Crystal & Symmetry & System & Functional & ΔE_sub [eV] \\
\hline
Ta2O5 & Cmmm & F substituting for O (site 1 of 3), 1 in 20 & SevenNet-l3i5 (machine-learned potential) & -0.6 \\